At the HSE06 hybrid DFT level, Rb3LuF6 (C2/m) shows a mean atomic volume of 21.2 Å³/atom.

According to GGA-PBEsol, Ag2 S2 Se1 Te1 Y2 (#1) has a mean atomic volume of 23.3 Å³/atom.

At the r2SCAN meta-GGA level, As4 Ta3 W1 (#9) shows a mean atomic volume of 17.5 Å³/atom.

At the r2SCAN meta-GGA level, B1 C1 Ru1 (#38) shows a mean atomic volume of 9.0 Å³/atom.